Calculated properties

Q: What does DFT (PBE) give for the (001) surface of Ge2Si (Cmcm) (13.1 Å film, hydrogen-capped)?
A: The CBM depth below vacuum is 3.98 eV.

Task: estimate the PW91 result for a thin film exposing the (110) face of indium phosphide (InP) (thickness ≈ 8 Å, Bi substituted for the outermost P).
Answer: CBM depth below vacuum 3.47 eV

Q: What does DFT (PBEsol) give for the (110) surface of LiBi (P4/mmm) (11.8 Å film) (remark: doubtful)?
A: The vacuum work function is 4.00 eV.

Q: What does DFT (PBEsol) give for Cs3Rb3Cl3IBr2 (Cmm2)?
A: The polycrystalline shear modulus in the Voigt-Reuss-Hill approximation is 8.60 GPa, the Young's modulus (Voigt–Reuss–Hill average) is 22.02 GPa, the frequency of the highest optical mode at Γ in the computed cell is 119.5 cm⁻¹ and the CsRbClBr–CsRbClI mixing energy (P4mm endmembers as reference) is 4.651 meV per atom.

Task: estimate the MACE-MPA-0 (machine-learned potential) result for PdPt5Ge3 (Amm2).
Answer: polycrystalline shear modulus in the Voigt-Reuss-Hill approximation 32.26 GPa, Young's modulus (Voigt–Reuss–Hill average) 91.51 GPa, Poisson's ratio (Voigt–Reuss–Hill average) 0.418, vL (polycrystal) 3.879 km s⁻¹, polycrystalline transverse sound velocity 1.454 km s⁻¹ and Debye temperature from elastic constants 196.2 K

Q: What does DFT (PBE) give for the AgIn2 (10-11) surface (P-3m1, No. 164) (10.7 Å thick layer)?
A: The mean nearest-neighbour distance is 2.886 Å, the slab thickness d between the centres of the outermost atoms is 10.34 Å and the minimum interatomic distance is 2.814 Å.

Q: What does PET-OMat-S (machine-learned potential) give for the Cd_Ga defect (site 4 of 4) in Ga4AlAs5 (R3m, No. 160) (1-in-16 replacement)?
A: The substitutional energy is 0.90 eV.

Q: What does DFT (PBE) give for HfSi2N4 (Pm, No. 6)?
A: The average volume per atom is 12.6 Å^3/atom.

Q: What does DFT (PBE) give for the (11-20) surface of manganese telluride (MnTe) (P63/mmc, No. 194) (6.3 Å thick layer) (remark: not the ground state)?
A: The mean nearest-neighbour distance is 2.704 Å, the slab thickness d between the centres of the outermost atoms is 4.505 Å and the minimum interatomic distance is 2.692 Å.

Q: What does DFT-LDA give for CdHg2Zn5S8 (Pm, No. 6)?
A: The CBM effective mass is 0.12 m_e.

Task: estimate the r2SCAN+D3(BJ)-ATM result for an ultrathin sheet of NbWS2Se2 (Cm, No. 8) (1 monolayer).
Answer: DOS within ~0.2 eV of EF 0.493 states/eV per atom

Task: estimate the DFT (PBE) result for the (001) surface of W2Mo (Fmmm) (13.5 Å film).
Answer: E_surf 3.21 J/m^2